DFT results

CrBr2 (P-1), (001) plane strained biaxially by +1%
functional: PBE+D3(BJ)
remark: doubtful
electron effective mass: 1.14 m₀

ordered PbS0.25Se0.375Te0.375 (Pmm2), uniaxial strain ∥ [001]: +1%
functional: SevenNet-l3i5 (machine-learned potential)
average volume per atom: 32.1 Å3/atom

Al2NP (P-6m2)
functional: rev-vdW-DF2
average volume per atom: 20.3 Å3/atom

Ba2ZrPbO6 (P4/mmm)
functional: PET-MAD-S 1.6 (machine-learned potential)
average volume per atom: 15.3 Å3/atom

CrNb4TaN6 (P3m1), +1.6% [11-20] uniaxial strain, lateral dimensions fixed
functional: vdW-DF-cx
DOS near E_F (about ±0.4 eV): 0.305 states/eV per atom
total energy per atom referenced to zero strain: 4.922 meV/atom
uniaxial tensile stress (negative in compression): 9.329 GPa

In4BP5 (Cm), +2% biaxial strain in the (001) plane, other dimensions held
functional: GFN1-xTB (tight binding)
total energy per atom referenced to zero strain: 8.966 meV/atom
avg. in-plane stress (+ = tension): 2.971 GPa

LaSn2Ge2 (P-3m1)
functional: DFT (PBE)
E_f: -0.27 eV atom⁻¹

Ga2InSb2As (P3m1), (11-20) plane strained biaxially by +0.5%
functional: MACE-MPA-0 (machine-learned potential)
total energy per atom referenced to zero strain: 0.428 meV/atom
avg. in-plane stress (+ = tension): 0.455 GPa

SnZrHfO6 (P3m1)
functional: vdW-DF-cx
electron effective mass: 0.64 m₀

WMoAl10 (P312), +1.12% shear strain between [11-20] and [1-100]
functional: EAM (force field)
total energy per atom referenced to zero strain: 0.148 meV/atom
shear stress τ: 0.265 GPa

ordered Ba0.5Sr0.5ZrO3 (Amm2), +3.38% shear, axes [100] and [010]
functional: DFT (PBE)
electron effective mass: 0.53 m₀

PbScY (I4/mmm), (001) plane strained biaxially by -1.5%
functional: DFT (PBE)
lattice strain Δd/d_0 of the (001) planes: 0.693 %